First-principles data

DFT-r2SCAN run on Ce-doped MgZnO2 (Pmc2₁), 6.25% Ce_Mg, 1.3×10²¹ cm⁻³, chemically ordered alloy, periodic neutral impurities, r2SCAN lattice of the undoped host, spin-orbit coupling neglected (remark: not checked against measurements; dopant states pin the Fermi level, so the carrier count is an estimate) finished: Fermi energy referenced to the CBM (RBA, dopant-free host, same electron density) = 1.005 eV, rigid-band density of states at the Fermi level of the undoped host at the same electron concentration = 2.1e+21 per eV per cm³
LAK on r2SCAN geometries run on GaAlAs2 (P-4m2) with Te on 6.25% of the As sites (1.4×10²¹ cm⁻³), ordered alloy, periodic array of neutral dopants, at the undoped r2SCAN lattice, no spin-orbit coupling (remark: not checked against measurements; the sampled k-points may miss some valleys) finished: Fermi level relative to the conduction band minimum = 0.487 eV